Computed values

gas-phase ligand-exchange reaction WH3Cl3 + AlH3 → WH4Cl2 + AlH2Cl by ωB97M-V//ωB97X-D3(BJ) (remark: not checked against measurements) => ΔH_rxn at 298 K -59.9 kJ mol⁻¹, reaction Gibbs free energy (T = 100 °C, p = 1 bar) -69.5 kJ mol⁻¹, reaction Gibbs free energy (T = 200 °C, p = 1 bar) -72.3 kJ mol⁻¹, reaction Gibbs free energy (T = 300 °C, p = 1 bar) -75.0 kJ mol⁻¹, reaction Gibbs free energy (T = 400 °C, p = 1 bar) -77.7 kJ mol⁻¹
gas-phase ligand-exchange reaction AlF3 + SiCl(CH3)3 → AlClF2 + SiF(CH3)3 by PBE0-D3(BJ)//ωB97X-D3(BJ) (remark: not checked against measurements) => ΔH_rxn at 298 K -14.4 kJ mol⁻¹
protolytic cleavage of a ligand from RhCl3 by (CH3)2NNH2 yielding Rh(CH3N(CH3)NH)Cl2 and HCl in the gas phase by PBE0-D3(BJ)//ωB97X-D3(BJ) (remark: the same calculation in ωB97M-V missed its lab check on transition metals' reaction enthalpies; a ground state's spin is unsure) => ΔH_rxn at 298 K -108.7 kJ mol⁻¹
gas-phase ligand-exchange reaction PtF6 + SiH2I2 → PtF5I + SiH2FI by PW6B95-D3(BJ)//ωB97X-D3(BJ) (remark: not checked against measurements; strong spin-orbit coupling is left out) => ΔH_rxn at 298 K -248.9 kJ mol⁻¹
gas-phase reaction of IrH(CO)3 with SiH2Cl2 giving the oxidative-addition product IrH(SiH2Cl)Cl(CO)3 by r²SCAN-D4//ωB97X-D3(BJ) (remark: the same calculation in ωB97M-V missed its lab check on transition metals' reaction enthalpies) => ΔH_rxn at 298 K -34.6 kJ mol⁻¹
gas-phase insertion MoCp2Cl2 + SiF2 → Mo(SiClF2)Cp2Cl by r²SCAN-D4//ωB97X-D3(BJ) (remark: the same calculation in ωB97M-V missed its lab check on transition metals' reaction enthalpies) => ΔH_rxn at 298 K -267.5 kJ mol⁻¹
gas-phase proton-transfer reaction BBr3 + CH3SH → BBr2SCH3 + HBr by PW6B95-D3(BJ)//ωB97X-D3(BJ) => ΔH_rxn at 298 K -21.5 kJ mol⁻¹
the gas-phase ligand exchange WO(CH3)F3 + Al(CH3)3 → WO(CH3)2F2 + Al(CH3)2F by PW6B95-D3(BJ)//ωB97X-D3(BJ) (remark: not checked against measurements) => ΔH_rxn at 298 K -55.2 kJ mol⁻¹
the gas-phase protolysis Si(OCH3)4 + HI → SiI(OCH3)3 + CH3OH by ωB97M-V//ωB97X-D3(BJ) => ΔH_rxn at 298 K 32.5 kJ mol⁻¹, reaction Gibbs free energy (T = 100 °C, p = 1 bar) 25.6 kJ mol⁻¹, reaction Gibbs free energy (T = 200 °C, p = 1 bar) 23.1 kJ mol⁻¹, reaction Gibbs free energy (T = 300 °C, p = 1 bar) 20.6 kJ mol⁻¹, reaction Gibbs free energy (T = 400 °C, p = 1 bar) 18.0 kJ mol⁻¹
gas-phase ligand exchange WH2Cp2 + AlI3 → WHCp2I + AlHI2 by PW6B95-D3(BJ)//ωB97X-D3(BJ) (remark: not checked against measurements) => ΔH_rxn at 298 K 48.4 kJ mol⁻¹
gas-phase ligand exchange Hf(N(CH3)2)4 + AlH(CH3)2 → HfH(N(CH3)2)3 + Al(N(CH3)2)(CH3)2 by ωB97M-V//ωB97X-D3(BJ) (remark: not checked against measurements) => ΔH_rxn at 298 K -4.2 kJ mol⁻¹, reaction Gibbs free energy (T = 100 °C, p = 1 bar) 0.7 kJ mol⁻¹, reaction Gibbs free energy (T = 200 °C, p = 1 bar) 0.9 kJ mol⁻¹, reaction Gibbs free energy (T = 300 °C, p = 1 bar) 0.8 kJ mol⁻¹, reaction Gibbs free energy (T = 400 °C, p = 1 bar) 0.6 kJ mol⁻¹
gas-phase proton-transfer reaction AlF3 + CH3CH2OH → Al(CH3CH2O)F2 + HF by ωB97M-V//ωB97X-D3(BJ) => ΔH_rxn at 298 K 39.6 kJ mol⁻¹, reaction Gibbs free energy (T = 100 °C, p = 1 bar) 41.3 kJ mol⁻¹, reaction Gibbs free energy (T = 200 °C, p = 1 bar) 42.5 kJ mol⁻¹, reaction Gibbs free energy (T = 300 °C, p = 1 bar) 43.6 kJ mol⁻¹, reaction Gibbs free energy (T = 400 °C, p = 1 bar) 44.7 kJ mol⁻¹
gas-phase proton-transfer reaction Al(C2H5)(NH2)2 + NH3 → Al(NH2)3 + C2H6 by PBE0-D3(BJ)//ωB97X-D3(BJ) => ΔH_rxn at 298 K -87.4 kJ mol⁻¹
the gas-phase ligand exchange TaH(CH3)2Cl2 + SiH4 → TaH2(CH3)Cl2 + SiH3CH3 by ωB97M-V//ωB97X-D3(BJ) (remark: not checked against measurements) => ΔH_rxn at 298 K 7.4 kJ mol⁻¹, reaction Gibbs free energy (T = 100 °C, p = 1 bar) 2.5 kJ mol⁻¹, reaction Gibbs free energy (T = 200 °C, p = 1 bar) 1.2 kJ mol⁻¹, reaction Gibbs free energy (T = 300 °C, p = 1 bar) -0.2 kJ mol⁻¹, reaction Gibbs free energy (T = 400 °C, p = 1 bar) -1.5 kJ mol⁻¹
the gas-phase ligand exchange MoHCl3 + BH3 → MoH2Cl2 + BH2Cl by ωB97M-V//ωB97X-D3(BJ) (remark: not checked against measurements) => ΔH_rxn at 298 K 37.7 kJ mol⁻¹, reaction Gibbs free energy (T = 100 °C, p = 1 bar) 29.7 kJ mol⁻¹, reaction Gibbs free energy (T = 200 °C, p = 1 bar) 27.3 kJ mol⁻¹, reaction Gibbs free energy (T = 300 °C, p = 1 bar) 24.7 kJ mol⁻¹, reaction Gibbs free energy (T = 400 °C, p = 1 bar) 22.1 kJ mol⁻¹
gas-phase proton-transfer reaction Hf(CH3O)(OH)3 + H2O → Hf(OH)4 + CH3OH by r²SCAN-D4//ωB97X-D3(BJ) (remark: the same calculation in ωB97M-V missed its lab check on transition metals' reaction enthalpies) => ΔH_rxn at 298 K 9.2 kJ mol⁻¹
gas-phase ligand-exchange reaction InF3 + SiH(CH3)3 → InHF2 + SiF(CH3)3 by PW6B95-D3(BJ)//ωB97X-D3(BJ) (remark: not checked against measurements) => ΔH_rxn at 298 K -139.4 kJ mol⁻¹
gas-phase ligand-exchange reaction PtH2F4 + SiH4 → PtH3F3 + SiH3F by PBE0-D3(BJ)//ωB97X-D3(BJ) (remark: not checked against measurements; a species has a lower, rearranged form; strong spin-orbit coupling is left out) => ΔH_rxn at 298 K 104.8 kJ mol⁻¹
gas-phase oxidative addition TaHCp2 + SiH4 → TaH2(SiH3)Cp2 by ωB97M-V//ωB97X-D3(BJ) (remark: this method missed its lab check on transition metals' reaction enthalpies; strong spin-orbit coupling is left out) => ΔH_rxn at 298 K -143.0 kJ mol⁻¹, reaction Gibbs free energy (T = 100 °C, p = 1 bar) -81.7 kJ mol⁻¹, reaction Gibbs free energy (T = 200 °C, p = 1 bar) -64.8 kJ mol⁻¹, reaction Gibbs free energy (T = 300 °C, p = 1 bar) -48.0 kJ mol⁻¹, reaction Gibbs free energy (T = 400 °C, p = 1 bar) -31.3 kJ mol⁻¹
the gas-phase ligand exchange Ni(tmeda)Cl2 + Al(CH3)3 → Ni(tmeda)(CH3)Cl + Al(CH3)2Cl, tmeda: tetramethylethylenediamine by PBE0-D3(BJ)//ωB97X-D3(BJ) (remark: not checked against measurements; a ground state's spin is unsure) => ΔH_rxn at 298 K 27.5 kJ mol⁻¹
reaction Cu(acac) + SiH2Cl2 → Cu(SiH2Cl)(acac)Cl in the gas phase, acac: acetylacetonate by PBE0-D3(BJ)//ωB97X-D3(BJ) (remark: the same calculation in ωB97M-V missed its lab check on transition metals' reaction enthalpies; a species has a lower, rearranged form; a species is a high-lying triplet, not what would really form) => ΔH_rxn at 298 K 107.9 kJ mol⁻¹
the gas-phase oxidative addition Ru(cymene) + CH3OH → RuH(cymene)(CH3O), cymene: p-cymene by r²SCAN-D4//ωB97X-D3(BJ) (ωB97X-V for some structures) (remark: the same calculation in ωB97M-V missed its lab check on transition metals' reaction enthalpies) => ΔH_rxn at 298 K -199.1 kJ mol⁻¹
gas-phase ligand-exchange reaction Nb(CH3)2F3 + Al(CH3)3 → Nb(CH3)3F2 + Al(CH3)2F by PW6B95-D3(BJ)//ωB97X-D3(BJ) (remark: not checked against measurements) => ΔH_rxn at 298 K -25.8 kJ mol⁻¹
gas-phase reaction CH3CH2NH2 → CH2NH2 + CH3 by ωB97M(2)//PBE0-D3(BJ) (remark: not checked against measurements) => enthalpy of reaction at 298 K 348.8 kJ mol⁻¹